Calculated properties

ωB97X-D3(BJ) gives the reactant complex of the gas-phase abstraction Rh(MeCp)(chd) + NH2 → Rh(cyclo[CH2CHCHCHCHCH])(MeCp) + NH3 (doublet; chd: 1,3-cyclohexadiene) a C–H distance (bond broken in the reaction) of 1.10 Å, a bond order (Mayer) of the C–H bond broken on going from reactants to products of 0.93, a N–H separation for the bond created by the reaction of 2.61 Å and a Mayer bond order of the N–H bond formed in the reaction of 0.00.

ωB97X-D3(BJ) predicts that the gas-phase abstraction Sc(Me-amd)Cp2 + H → Sc(CH3NC(CH2)NCH3)Cp2 + H2 (Me-amd: N,N'-dimethylacetamidinate) has a distance between the C and H atoms of the reacting bond in the first reactant of 1.10 Å, a Mayer bond index for the C-H bond that reacts in the first reactant of 0.94, a net charge on the Sc atom in reactant 1 by Hirshfeld partitioning of 0.42 e and a net atomic charge on the first reactant's reaction-site C from Hirshfeld population analysis of -0.10 e.

ωB97X-D3(BJ) predicts that the gas-phase reaction of copper N,N'-dimethylacetamidinate, Cu(Me-amd), with atomic hydrogen to form Cu(CH3NC(CH2)NCH3) and H2 (Me-amd: N,N'-dimethylacetamidinate) has a distance between the C and H atoms of the reacting bond in the first reactant of 1.10 Å, a Mayer bond index for the C-H bond that reacts in the first reactant of 0.94, a net charge on the Cu atom in reactant 1 by Hirshfeld partitioning of 0.38 e and a net atomic charge on the first reactant's reaction-site C from Hirshfeld population analysis of -0.11 e.

ωB97X-D3(BJ) gives the reactant complex of the gas-phase abstraction Cu(Me-amd) + Cl → Cu(CH3NC(CH2)NCH3) + HCl (doublet; Me-amd: N,N'-dimethylacetamidinate) a C–H distance (bond broken in the reaction) of 1.10 Å, a bond order (Mayer) of the C–H bond broken on going from reactants to products of 0.94, a Cl–H separation for the bond created by the reaction of 6.05 Å and a Mayer bond order of the Cl–H bond formed in the reaction of 0.00.

ωB97X-D3(BJ) gives the TS for the abstraction Si(OCH3)4 + OH → Si(OCH2)(OCH3)3 + H2O in the gas phase (doublet path) a breaking C–H bond length of 1.20 Å, a MBO(C–H) for the breaking bond of 0.75, an O···H separation in the nascent bond of 1.37 Å and a Mayer bond order (MBO) of the O–H bond being formed of 0.33.

ωB97X-D3(BJ) gives the product complex of the gas-phase abstraction Mo(PhMe)2 + OH → Mo(cyclo[C(CH2)CHCHCHCHCH])(PhMe) + H2O (doublet) a C–H distance (bond broken in the reaction) of 2.12 Å, a bond order (Mayer) of the C–H bond broken on going from reactants to products of 0.11, an O–H separation for the bond created by the reaction of 0.98 Å and a Mayer bond order of the O–H bond formed in the reaction of 0.95.

ωB97X-D3(BJ) predicts that the transition state of the gas-phase abstraction MoH2(EtCp)2 + H → MoH2(cyclo[C(CHCH3)CHCHCHCH])(EtCp) + H2 (doublet path) has a breaking C–H bond length of 1.32 Å, a MBO(C–H) for the breaking bond of 0.49, a H–H distance of the bond being formed of 0.96 Å and a MBO of the forming H–H bond of 0.49.

ωB97X-D3(BJ) gives the gas-phase oxidative addition MoBr4 + CH4 → MoH(CH3)Br4 an internuclear distance R(C-H) of the ruptured bond in the reaction product of 1.99 Å, a Mayer bond order (MBO) of the cleaved C–H bond in the product of 0.03, a length of the new molybdenum–carbon bond in the reaction product of 2.16 Å, a BO_Mayer(Mo–C) of the new bond in the product of 1.04, a length of the new molybdenum–hydrogen bond in the reaction product of 1.61 Å and a BO_Mayer(Mo–H) of the new bond in the product of 0.83.

ωB97X-D3(BJ) gives the transition state of the gas-phase oxidative addition Ir(Me-amd)(CO)2 + CH4 → IrH(Me-amd)(CH3)(CO)2 (singlet path; Me-amd: N,N'-dimethylacetamidinate) a breaking C–H bond length of 1.44 Å, a MBO(C–H) for the breaking bond of 0.46, an Ir···C separation in the nascent bond of 2.26 Å, a Mayer bond order (MBO) of the Ir–C bond being formed of 0.51, an Ir···H separation in the nascent bond of 1.64 Å and a Mayer bond order (MBO) of the Ir–H bond being formed of 0.56.

ωB97X-D3(BJ) gives the reactant complex of the gas-phase abstraction Cu(P(CH3)3)Cp + CH3 → Cu(P(CH2)(CH3)2)Cp + CH4 (doublet) a C–H distance (bond broken in the reaction) of 1.10 Å, a bond order (Mayer) of the C–H bond broken on going from reactants to products of 0.93, a C–H separation for the bond created by the reaction of 2.88 Å and a Mayer bond order of the C–H bond formed in the reaction of 0.02.